First-principles data

Formula	Symmetry	System	Method	Remark	Result
AgCu2Pd3	P-3m1, no. 164	-	r²SCAN	-	average DOS within approximately ±0.2 eV of the Fermi level 0.440 states/eV per atom; direction-averaged Drude plasma frequency 6.424 eV; in-plane Drude plasma frequency 6.731 eV; c-axis Drude plasma frequency 5.761 eV; direction-averaged ρλ 8.918 10⁻¹⁶ Ω m²; ρ0λ within the basal plane 7.626 10⁻¹⁶ Ω m²
CuNiSrZn2	Cmcm, no. 63	-	r2SCAN+rVV10	-	heat of formation -0.11 eV/atom
La6MoO12	R-3, no. 148	-	HSE	-	theoretical direct band gap 3.760 eV
GeMgO3SZn2	Pmm2, no. 25	-	GGA-PBEsol	-	static dielectric constant κ 11.8
Mg2CdZn3Se6	P3m1	-	MACE-MPA-0 (machine-learned potential)	without LO-TO splitting	ω_max(Γ) 261 cm⁻¹
SrCaS2	R-3m	+3% biaxial strain in the (10-10) plane	PBEsol on HSE06 bands + SOC	-	isotropic average of the electron mobility at T = 300 K 51.34 cm²/Vs; average electron mobility in the strained plane at 300 K 51.48 cm²/Vs; electron mobility perpendicular to the strained plane at 300 K 51.07 cm²/Vs
Cd4PdY	F-43m, no. 216	-	r²SCAN	doubtful: two programs disagree under PBEsol	volume 21.2 Å³/atom
Co2In3	P-3m1	-	PET-OMat-S (machine-learned potential)	-	volume 17.9 Å³/atom
VAl	Cmcm	-	r2SCAN-L	-	average DOS within approximately ±0.2 eV of the Fermi level 0.636 states/eV per atom; mean Fermi speed 3.058 10⁵ m/s; total energy with respect to the Cmmm structure 100.4 meV/atom
BiBr6MgRb	P312, no. 149	-	HSE	-	theoretical direct band gap 4.418 eV
AuCa8Pd3	P422, no. 89	-	MACE-MPA-0 (machine-learned potential)	-	single-crystal elastic constant C44 12.84 GPa; Poisson's ratio (Voigt–Reuss–Hill average) 0.289; aggregate compressional wave velocity VP 3.679 km s⁻¹; speed of sound (shear waves, polycrystal) 2.003 km s⁻¹; ΘD (elastic) 217.5 K
Br4K2NaRb	P2/m, no. 10	(001) biaxial strain, ε = -1.5%	GGA-PBEsol	-	E(ε) − E(0) 1.077 meV/atom; mean in-plane stress σ∥ (positive = tensile) -0.341 GPa
ordered InP0.5As0.5	R3m, no. 160	(0001) biaxial strain, ε = +1%	GFN1-xTB (tight binding)	-	volume 27.6 Å³/atom
ScY2N3	Immm	-	GGA-PBEsol	-	bulk modulus B 181 GPa
Ba2O6PtTi	Fm-3m, no. 225	-	r²SCAN	without LO-TO splitting	ω_max(Γ) 749 cm⁻¹
F6GeLiRb	P312, no. 149	-	GGA-PBEsol	without LO-TO splitting	ω_max(Γ) 585 cm⁻¹
AlIn2Y	P4/mmm, no. 123	-	optB88-vdW	-	heat of formation -0.40 eV/atom
As4BaMg2Sr3	Cm, no. 8	+0.75% axial strain in the [001] direction	r²SCAN	-	static dielectric constant κ 14.7
NiSiSr	P4/nmm, no. 129	(001) biaxial strain, ε = -0.5%	r²SCAN	-	volume 23.4 Å³/atom
Zn2SeCl2	P-3m1	-	DFT-LDA	-	theoretical direct band gap 1.330 eV
LaScSi	P4/nmm, no. 129	-	GGA-PBEsol	-	product of resistivity and electron mean free path along the c direction 10.87 10⁻¹⁶ Ω m²
AgLa2PtZn4	Amm2, no. 38	-	SevenNet-l3i5 (machine-learned potential)	-	volume 20.6 Å³/atom
BGa2P3	P3m1, no. 156	-2.4% axial strain in the [0001] direction	B3LYP	-	theoretical Eg 2.05 eV
L10 NiFe	P4/mmm	+3% uniaxial strain along [100]	optPBE-vdW	-	theoretical Eg 0.00 eV